Task: estimate the transition-state theory with Eckart tunneling on ωB97M-V//ωB97X-D3(BJ) result for the gas-phase abstraction Ti(CH3)2Cp2 + NH2 → Ti(CH2)(CH3)Cp2 + NH3 (remark: not checked against measurements).
Answer: log10 of the rate constant in cm³ molecule⁻¹ s⁻¹ (100 °C, high-pressure limit) -15.5, log10 of the rate constant in cm³ molecule⁻¹ s⁻¹ (200 °C, high-pressure limit) -15.1, log10 of the rate constant in cm³ molecule⁻¹ s⁻¹ (300 °C, high-pressure limit) -14.8 and log10 of the rate constant in cm³ molecule⁻¹ s⁻¹ (400 °C, high-pressure limit) -14.5

Q: What does transition-state theory with Eckart tunneling on ωB97M-V//ωB97X-D3(BJ) give for the gas-phase abstraction Al(CH3CH(CH3)O)(CH3)2 + NH2 → Al(CH3CH(CH3)O)(CH2)(CH3) + NH3 (remark: overstated, as the saddle lies below the reactants)?
A: The log10 of the rate constant in cm³ molecule⁻¹ s⁻¹ (100 °C, high-pressure limit) is -11.8, the log10 of the rate constant in cm³ molecule⁻¹ s⁻¹ (200 °C, high-pressure limit) is -12.3, the log10 of the rate constant in cm³ molecule⁻¹ s⁻¹ (300 °C, high-pressure limit) is -12.5 and the log10 of the rate constant in cm³ molecule⁻¹ s⁻¹ (400 °C, high-pressure limit) is -12.7.

Task: estimate the transition-state theory with Eckart tunneling on PBE0-D3(BJ)//ωB97X-D3(BJ) result for gas-phase ligand exchange between WH3F3 and SiH4 to form WH4F2 and SiH3F (remark: not checked against measurements).
Answer: log10 of the rate constant in cm³ molecule⁻¹ s⁻¹ (100 °C, high-pressure limit) -19.3, log10 of the rate constant in cm³ molecule⁻¹ s⁻¹ (200 °C, high-pressure limit) -18.1, log10 of the rate constant in cm³ molecule⁻¹ s⁻¹ (300 °C, high-pressure limit) -17.3 and log10 of the rate constant in cm³ molecule⁻¹ s⁻¹ (400 °C, high-pressure limit) -16.7

Q: What does transition-state theory with Eckart tunneling on r2SCAN-D4//ωB97X-D3(BJ) give for the gas-phase ligand exchange AlF3 + BBr3 → AlBrF2 + BBr2F (remark: not checked against measurements; in ωB97M-V at 300 °C it's limited by collisions, so only an upper bound; overstated, as the saddle lies below the reactants)?
A: The log10 of the rate constant in cm³ molecule⁻¹ s⁻¹ (100 °C, high-pressure limit) is -9.6, the log10 of the rate constant in cm³ molecule⁻¹ s⁻¹ (200 °C, high-pressure limit) is -9.5, the log10 of the rate constant in cm³ molecule⁻¹ s⁻¹ (300 °C, high-pressure limit) is -9.5 and the log10 of the rate constant in cm³ molecule⁻¹ s⁻¹ (400 °C, high-pressure limit) is -9.5.

Q: What does transition-state theory with Eckart tunneling on ωB97M-V//ωB97X-D3(BJ) give for the gas-phase oxidative addition RhCp + HF → RhHCpF (remark: this method missed its lab check on rates; needs a change of spin, so may be far slower; may be far slower at low pressure)?
A: The log10 of the rate constant in cm³ molecule⁻¹ s⁻¹ (100 °C, singlet path, high-pressure limit) is -17.3, the log10 of the rate constant in cm³ molecule⁻¹ s⁻¹ (200 °C, singlet path, high-pressure limit) is -16.3, the log10 of the rate constant in cm³ molecule⁻¹ s⁻¹ (300 °C, singlet path, high-pressure limit) is -15.7 and the log10 of the rate constant in cm³ molecule⁻¹ s⁻¹ (400 °C, singlet path, high-pressure limit) is -15.2.

Task: estimate the transition-state theory with Eckart tunneling on PW6B95-D3(BJ)//ωB97X-D3(BJ) result for the gas-phase oxidative addition Rh(C2H4)Cp + SiHCl3 → RhH(SiCl3)(C2H4)Cp (remark: the same calculation in ωB97M-V missed its lab check on rates; overstated, as the saddle lies below the reactants; may be far slower at low pressure).
Answer: log10 of the rate constant in cm³ molecule⁻¹ s⁻¹ (100 °C, high-pressure limit) -11.9, log10 of the rate constant in cm³ molecule⁻¹ s⁻¹ (200 °C, high-pressure limit) -12.7, log10 of the rate constant in cm³ molecule⁻¹ s⁻¹ (300 °C, high-pressure limit) -13.1 and log10 of the rate constant in cm³ molecule⁻¹ s⁻¹ (400 °C, high-pressure limit) -13.4

Task: estimate the transition-state theory with Eckart tunneling on r2SCAN-D4//ωB97X-D3(BJ) result for gas-phase ligand exchange between RhCl3 and SiH2I2 to form RhCl2I and SiH2ClI (remark: not checked against measurements; a ground state's spin is unsure; needs a change of spin, so may be far slower; overstated, as the saddle lies below the reactants).
Answer: log10 of the rate constant in cm³ molecule⁻¹ s⁻¹ (100 °C, singlet path, high-pressure limit) -10.0, log10 of the rate constant in cm³ molecule⁻¹ s⁻¹ (200 °C, singlet path, high-pressure limit) -11.0, log10 of the rate constant in cm³ molecule⁻¹ s⁻¹ (300 °C, singlet path, high-pressure limit) -11.8 and log10 of the rate constant in cm³ molecule⁻¹ s⁻¹ (400 °C, singlet path, high-pressure limit) -12.3

Task: estimate the transition-state theory with Eckart tunneling on CCSD(T)//ωB97X-D3(BJ) result for the insertion channel of the gas-phase SiHCl + SiH2I2 reaction leading to SiH2ClSiHI2 (remark: the same calculation in ωB97M-V missed its lab check on rates; may be far slower at low pressure; its basis overbinds saddles with such heavy atoms, so the barrier is probably too low).
Answer: log10 of the rate constant in cm³ molecule⁻¹ s⁻¹ (100 °C, high-pressure limit) -14.8, log10 of the rate constant in cm³ molecule⁻¹ s⁻¹ (200 °C, high-pressure limit) -14.8, log10 of the rate constant in cm³ molecule⁻¹ s⁻¹ (300 °C, high-pressure limit) -14.7 and log10 of the rate constant in cm³ molecule⁻¹ s⁻¹ (400 °C, high-pressure limit) -14.6